First-principles data

r2SCAN+D4+SOC run on Ag2Sb2Se3S3 in Cm (remark: doubtful: it includes the strain energy of another functional's geometry) finished: E_mix (ref. AgSbSe3 and AgSbS3, both Cmcm) = 8.523 meV/atom